Calculated properties

a free-standing (001) film of 12 cation layers cut from polar orthorhombic (Pca21) ZrO2, polar axis c, with 1 × (OH⁻ added on the positive face and H⁺ added on the negative face) per 27 Å² cell / one-shot HSE06 on r2SCAN+rVV10 orbitals and geometries (remark: this method missed its lab check; sensitive to the arrangement of H; the k-mesh can miss a band edge) / IP (bulk VBM, P⁺ surface) 7.65 eV / ionisation energy from the bulk band edge (polarisation's negative face) 7.28 eV
previously adsorbate-free (10-10) face of AlN loaded with 6.5 HCl per square nanometer, removal of one surface atom as NH3(g), 0.93 nm² slab cell / RPBE//r2SCAN+rVV10 (remark: not checked against measurements; an upper bound) / minimum removal energy over the sites sampled, any ligands coming from the surface 3.69 eV
α-cristobalite SiO₂(101) with single silanols (one OH per surface Si) at 4.9 per nm², reaction Al-O-H* + HfCl4 → Al-O-HfCl3* + HCl (next cycle's ligand exchange; following O-H* + AlMe3 → O-AlMe2* + CH4 and then O-AlMe2* + H2O → O-AlMe(OH)* + CH4 and then O-AlMe(OH)* + H2O → O-Al(OH)2* + CH4; the grafted Al is bonded to one O and one OH of the surface), in-plane supercell area 1.63 nm² / HSE06-D3(BJ)//r2SCAN+rVV10 (remark: not checked against measurements) / E_ads before reaction (negative = bound) -1.83 eV / energy of the separated products relative to the separated reactants -0.47 eV / reaction energy for the lowest-energy site found, between separated reactants and separated products -0.72 eV / energy change from separated reactants to products still adsorbed on the surface -0.73 eV / ΔE_des of the gaseous product 0.26 eV
*IrF₅ → *IrF₄ + *F on the Al/Ir-terminated IrAl(110) facet / harmonic transition-state theory on optB88-vdW//rev-vdW-DF2 (remark: the same calculation in rev-vdW-DF2 missed its lab check on barriers) / log10(k_1/s⁻¹), forward step, T = 200 °C 9.8 / log10(k_1/s⁻¹), forward step, T = 300 °C 10.4 / log10(k_1/s⁻¹), forward step, T = 400 °C 10.8 / log10 of the backward rate constant in site⁻¹ s⁻¹ at 300 °C and unit coverages -1.2
isolated neutral B–Hg atom pair, lowest state identified, atoms colliding head-on, vs. initial relative kinetic energy / scalar-relativistic PBE0 (remark: not checked against measurements) / minimum interatomic separation R_min in a collision at 1000 eV 0.4311 Å / minimum interatomic separation R_min in a collision at 3000 eV 0.2816 Å
a-InGaZnO₄ model prepared by cooling at 270 K/ps, In atom (neighbours O at 2.04, 2.06, 2.10, 2.25 and 2.41 Å; nearest metal Ga at 3.29 Å), non-defective cell, melt-quench realization 6 / HSE06 ΔSCF on r2SCAN geometries (remark: not checked against measurements; a learned potential made the glass) / In 3d core-level shift (CLS) from the mean In binding energy in the pristine film 0.00 eV
B-tantala (C2/c, No. 15), rhenium-for-tantalum substitution (ReTa) / G0W0 from r2SCAN + r2SCAN relaxation energies (remark: spin-orbit coupling matters here, and is left out; less sure for a partly filled d or f shell; the host's gap is unsure; not converged with the cell's size; not checked against measurements) / (+1/+2) thermodynamic transition level above the valence band edge 2.36 eV
reaction [In(H₂O)₆]³⁺ + C₂H₈N₂ ⇌ [In(C₂H₈N₂)(H₂O)₄]³⁺ + 2 H₂O in aqueous solution, ligand, in any protonation state: ethylenediamine / DLPNO-CCSD(T)/CBS//B3LYP-D4 plus ωB97M-V/SMD solvation with no outer waters (remark: the same calculation in ωB97M-V/SMD missed its lab check; the method's mean absolute error on like measurements is 9.5 log units) / base-10 logarithm of the binding constant K at 25 °C 17.7
NCO⁻ formation from TeCl(NCO) by gas-phase DEA with loss of neutral TeCl / B2GP-PLYP-D3(BJ)//ωB97X-D3(BJ) (remark: not checked against measurements) / thermodynamic energy threshold E_thr at 0 K -1.02 eV
gas-phase ion-pair formation e⁻ + PH2(iPr) → PH(iPr)⁺ (rearranged) + H⁻ + e⁻ / r2SCAN-D4//ωB97X-D3(BJ) (remark: not checked against measurements) / thermodynamic energy threshold E_thr at 0 K 10.43 eV
organosilicate glass (SiCOH) with CH2 as a quarter of its bridges (modelled as Si32C16O48H32), reaction Si-O + HCl → Si-Cl + H-O of one molecule with one Si-O bond, at one 1.63 Å bond picked for a low product, with the attacked Si bonded to 3 O and 1 C, and the leaving O to 2 Si at an angle of 148° to the bond / rev-vdW-DF2 on r2SCAN+rVV10 geometries (remark: not checked against measurements; the glass is a bond-switching model) / pre-reaction complex (PRC) formation energy from the free gas molecule and the empty glass host -0.11 eV
amorphous HfO₂ with 6.7 OH/nm², reaction [C4H9O3P]H* + Hf(MeCp)2Me(OMe) → [C4H9O3P]Hf(MeCp)2(OMe)* + CH4 (Hf(MeCp)2Me(OMe) = methoxo(methyl)bis(methylcyclopentadienyl)hafnium) at a full inhibitor layer of butylphosphonic acid (bound by BuPO3H2 + OH* → PC4H10O3* + H2O; 3.3 per nm²), less one molecule per cell,, 1.19 nm² periodic slab, gas held at 10 Pa / transition-state theory on ωB97M-V//r2SCAN+rVV10 (remark: not checked against measurements; an unconfirmed saddle; one patch of a glass that a learned potential made; with estimated vibrations) / log₁₀ of the net reaction rate per surface site (s⁻¹) at 150 °C, side reactions ignored -0.2 / log₁₀ of the net reaction rate per surface site (s⁻¹) at 250 °C, side reactions ignored -0.1 / log₁₀ of the net reaction rate per surface site (s⁻¹) at 350 °C, side reactions ignored -0.3
amorphous mixed oxide of indium, gallium and zinc in the atomic proportions 1:4:1, Ga atom (bonded to 4 O; to 5 O without the defect; 2.37 Å from the defect) at an O vacancy holding two H (charge +2; as one H on metal and a hydroxyl; the missing O was bonded to 3 Ga; nearest metals Ga at 1.8 Å, Ga at 2.4 Å, Ga at 2.8 Å, Ga at 2.9 Å and Ga at 3.1 Å) / HSE06 on r2SCAN geometries (remark: such values missed their lab check; a learned potential made the glass) / gallium-71 quadrupolar coupling C_Q -23.0 MHz
splitting of Si(OSiH₃)₂(CH₃)–OSiH₃ (a cluster mimicking low-k organosilica) at the Si–O bond by H₂PO₄⁻ under aqueous conditions, 1 M etchant, 3 more waters treated explicitly, associative channel / LC-ωPBE-D3(BJ)/SMD//B3LYP-D4 (remark: this method missed its lab check) / effective activation Gibbs energy at 25 °C (maximum rise above the lowest preceding minimum, reactants included) 74.3 kJ/mol / log10 of the Eyring rate constant per bond (s⁻¹) at 25 °C and 1 M etchant -0.2
gas-phase reaction SiCl2I2 → SiCl2 + I2 / optB88-vdW//PBE0-D3(BJ) (remark: the same calculation in ωB97M-V missed its lab check on main-group barriers) / ΔH‡ at 298 K for one step 253.4 kJ/mol
TaH₂_ads → TaH_ads + H_ads on silicon-terminated TaSi₂(10-12) / RPBE//rev-vdW-DF2 (remark: the surface itself rearranges) / forward barrier E_a,fwd, referenced to the adsorbed reactant 0.53 eV
bare Ru(0001), reaction Ta(NtBu)(NMe2)3 → C10H26N4Ta* + H* (by C-H scission; Ta(NtBu)(NMe2)3 = (tert-butylimido)tris(dimethylamido)tantalum) at a full inhibitor layer of aniline (bound by aniline → C6H6N* + ½ H2; 1.9 per nm²), 1.57 nm² cell / optB88-vdW//r2SCAN+rVV10 (remark: not checked against measurements) / apparent activation energy relative to the separated reactants -0.38 eV / E_a from the adsorbed state 0.89 eV / inhibitor-induced shift in transition-state energy (inhibited minus uninhibited surface, each at its best site) 2.28 eV / reaction energy from the separated reactants to the adsorbed products -0.87 eV
isolated neutral Ti–Cu atom pair, energetically lowest electronic state obtained / scalar-relativistic r2SCAN / HOMO energy at 1.1 Å -3.88 eV / HOMO energy at 1.2 Å -3.74 eV / HOMO energy at 1.3 Å -3.57 eV / HOMO energy at 1.4 Å -3.38 eV / HOMO energy at 1.5 Å -3.20 eV / HOMO energy at 1.6 Å -3.03 eV
zinc blende Al0.83Sc0.17N with La on 2.08% of the cation sites, stress-free, one quasi-random Al39Sc8LaN48 cell / r2SCAN (remark: not checked against measurements) / total energy relative to the wurtzite structure 74.5 meV per formula unit
process HOCH₂CH₂OH(g) + e⁻ → HOCH₂CH₂O(g) + H⁺(g) + 2e⁻, parent molecule: ethylene glycol / r2SCAN-D4//ωB97X-D3(BJ) / thermodynamic energy threshold E_thr at 0 K 17.78 eV
isolated neutral Cs–Hg atom pair, lowest electronic state found, positive when Hg carries the partial positive charge / scalar-relativistic r2SCAN / dipole moment at R = 1.5 Å -6.01 D / dipole moment at R = 1.6 Å -6.26 D / dipole moment at R = 1.8 Å -6.63 D / dipole moment at R = 2 Å -6.88 D / dipole moment at R = 2.2 Å -7.12 D / dipole moment at R = 2.4 Å -7.41 D
c-silicon, substitutional gold impurity (AuSi), -1 charge state, 1 × 10²⁰ defects per cm³, at 300 K within the relaxation time approximation, excluding scattering by free carriers / r2SCAN + T-matrix and Boltzmann transport (remark: this method missed its lab check on dopants that give free carriers; rough, as its electronic state depends on the k-points; sensitive to a small gap between the defect's levels) / phonon frequency at 50% cumulative lattice thermal conductivity 3.8 THz / phonon mean free path Λ corresponding to a normalized cumulative thermal conductivity of 50% 56 nm
gaseous SiH2(NMe3)⁺, doublet, cation of: dihydrido(trimethylamine)silicon / ωB97X-D3(BJ) / Hirshfeld charge q(Si) 0.41 e / Hirshfeld charge of each terminal hydrogen attached directly to the central silicon -0.03 e / Hirshfeld charge on the trimethylamine ligand 0.64 e / net Hirshfeld spin population at the Si site 0.79 / Hirshfeld ρ_s per terminal H at the central Si 0.05 / Hirshfeld spin population on the trimethylamine ligand 0.1
CHCHCHCHCC* dissociation to CHCCHCHCC* + H* at the (110) surface of molybdenum / harmonic transition-state theory on rev-vdW-DF2 (remark: this method missed its lab check on barriers) / log10(k_1/s⁻¹), forward step, T = 200 °C 11.3 / log10(k_1/s⁻¹), forward step, T = 300 °C 11.7 / log10(k_1/s⁻¹), forward step, T = 400 °C 11.9 / log10 of the backward rate constant in site⁻¹ s⁻¹ at 300 °C and unit coverages 3.0
Hf₀.₅Zr₀.₅O₂:Be (6.25 cat%) in the monoclinic P21/c phase with compensating V_O on 3.12% of sites, zero stress, one Hf₁₅Zr₁₅Be₂O₆₂ special quasirandom structure (SQS) / r2SCAN (remark: not checked against measurements) / computed band-gap energy (counting any defect levels) 4.26 eV
gallium antimonide-I, carbon-for-gallium substitution (CGa), q = +1, defect density 1×10²⁰ cm⁻³, without phonon-carrier scattering / r2SCAN + T-matrix and Boltzmann transport (remark: this method missed its lab check on dopants that give free carriers; the defect's scattering is probably a little low) / mode-averaged phonon-defect scattering rate at ν = 0.5 THz 0.026 ns⁻¹ / mode-averaged phonon-defect scattering rate at ν = 1 THz 0.74 ns⁻¹ / mode-averaged phonon-defect scattering rate at ν = 1.5 THz 18 ns⁻¹ / mode-averaged phonon-defect scattering rate at ν = 2 THz 65 ns⁻¹ / mode-averaged phonon-defect scattering rate at ν = 3 THz 12 ns⁻¹
β-Ga2O3 (C2/m) with Cl on 1.11% of the O sites (6.3×10²⁰ cm⁻³), periodic array of neutral dopants, site beside 3 Ga (1 of them tetrahedral), at the undoped r2SCAN lattice, no spin-orbit coupling / LAK on r2SCAN geometries (remark: the same calculation in HSE06 missed its lab check) / Fermi energy referenced to the VBM 4.069 eV / shift of the absorption edge to higher energy 0.833 eV / electron optical mass 0.394 m_0 / intraband plasma frequency 1.49 eV
Al₂La (Fd-3m, No. 227), 0.2 at.% Al-rich / PBEsol + transition-state theory with r2SCAN vibrations (remark: the same calculation in r2SCAN missed its lab check on diffusion in compounds; a lower path may exist) / E_a(D_f.u., 300 °C) for net transport of whole formula units, non-tracer 1.73 eV / log10 D of whole formula units (D in cm²/s, net transport, not tracer) at 100 °C -30.3 / log10 D of whole formula units (D in cm²/s, net transport, not tracer) at 300 °C -22.1 / log10 D of whole formula units (D in cm²/s, net transport, not tracer) at 400 °C -19.8
gaseous IrH(CO)4⁻, doublet, anion of: tetracarbonylhydridoiridium / ωB97X-D3(BJ) / maximum C-Ir-H angle 178 deg
bare Co(0001), reaction HfCp(NMe2)3 → C11H22HfN3* + H* (by C-H scission; HfCp(NMe2)3 = (cyclopentadienyl)tris(dimethylamido)hafnium), 0.84 nm² cell, gas at 10 Pa / transition-state theory on r2SCAN+rVV10 (remark: this method missed its lab check on sticking probabilities; assumes that the H is carried off; crowded by its periodic images) / log₁₀ of the net reaction rate per surface site (s⁻¹) at 150 °C, side reactions ignored 4.1 / log₁₀ of the net reaction rate per surface site (s⁻¹) at 250 °C, side reactions ignored 4.1 / log₁₀ of the net reaction rate per surface site (s⁻¹) at 350 °C, side reactions ignored 4.0 / log₁₀ of the net reaction rate per surface site (s⁻¹) at 450 °C, side reactions ignored 4.0
amorphous carbon-doped silicon oxide (SiCOH) with a methyl/Si molar ratio of unity (represented by Si₂₂C₂₂O₃₃H₆₆), one Xe atom, at the limiting aperture of a single model cell, centered 1.77 Å from the closest atom of the undeformed glass, with a nearest contact of 2.82 Å from diffusant Xe to network H / r2SCAN+rVV10 (remark: the glass is a bond-switching model) / jump length across the barrier 5.3 Å / maximum net displacement of a glass atom in the jump over the barrier 2.0 Å / energy barrier for that single jump from its higher-energy side at coarser settings 0.30 eV / hopping barrier for that one jump from its deeper minimum, using coarser settings 0.37 eV
Cu (Fm-3m), Mo migration by the vacancy mechanism, on Cu's site, paired with a vacancy of Cu / PBEsol on r2SCAN geometries (remark: not checked against measurements) / migration barrier in all three dimensions 0.94 eV / highest saddle-point energy for solute jumps, relative to the most stable solute–vacancy pair 0.94 eV / solute–vacancy binding energy (positive = attractive) 0.05 eV